The H-H pair (H_i–H_i) in bixbyite indium sesquioxide was studied in HSE06, where its complex binding energy (Fermi level at the host's own trapped hole's level, isolated defects minus complex) equals -0.29 eV, its complex binding energy (Fermi energy at mid-gap, isolated defects minus complex) equals -0.29 eV, its complex binding energy (Fermi energy at the conduction band edge, isolated defects minus complex) equals -0.29 eV and its complex binding energy (neutral pair from neutral constituents, isolated defects minus complex) equals -0.29 eV.
Ag2BaIn5(1 0 3) (Immm) (Ag-terminated, with 2 In beneath) was studied in r2SCAN, where its surface energy per unit area equals 0.49 J m⁻².